Simulation summary

When the Si_Al–H_i pair in alpha-Al2O3 (μ_tot(q = +2) = 0 μB, μ_tot(q = +1) = 1 μB) is calculated with HISS (remark: it has rearranged away from the named sites; one charge is never the lowest (negative U); the pair isn't bound at some charges; such values missed their lab check), the E_opt (vertical), electron photoionization to the conduction band from charge +1 is 7.67 eV and the E_em for hole capture at q = +1 (vertical, if radiative) is 1.78 eV.
We ran PW6B95-D3(BJ)//ωB97X-D3(BJ) on the gas-phase formation of Pt(CH3)I(CO)2 and CH4 from Pt(CH3)2(CO)2 and HI by protonolysis (remark: the same calculation in ωB97M-V missed its lab check on transition metals' reaction enthalpies) and found that its Δ_rH(298 K) is -139.2 kJ/mol.
When one impact of a neutral 25 eV Br atom on rearranged form of amorphous Si3N4 with F and NH (incident along the normal, aimed at a point 0.1 Å from the highest Si atom, on a line that passes 0.69 Å from F 0.6 Å above the top and 0.10 Å from Si 0.8 Å below the top, slab at 0 K) is calculated with r2SCAN molecular dynamics (remark: one trajectory, not a mean; a learned potential made the glass), the max. Br depth relative to the highest host atom (positive below, negative above) is 0.13 Å, the minimum projectile–F distance along the trajectory is 1.65 Å, the minimum projectile–N distance along the trajectory is 1.71 Å, the minimum projectile–Si distance along the trajectory is 1.89 Å, the maximum recoil energy E_r,max of Si slab atoms is 2.07 eV and the maximum recoil energy E_r,max of N slab atoms is 1.29 eV.
We ran r2SCAN with a full core hole on an O atom (of a hydroxyl; neighbours Ga at 1.91 Å (which has 4 O), In at 2.25 Å (5 O), Zn at 2.45 Å (5 O); H at 0.982 Å; 0.98 Å from the defect) at interstitial H (charge +1; as a hydroxyl; nearest metals Ga at 2.5 Å, In at 2.7 Å, In at 2.9 Å, Zn at 3.1 Å and Ga at 3.1 Å) in a-InGaZnO (In:Ga:Zn = 2:3:1) (smeared by 1 eV, energy axis anchored to the peak position measured for ZnO) (remark: not checked against measurements; a learned potential made the glass) and found that its σ_peak of the O K-edge absorption (single peak) is 1.50 Mb.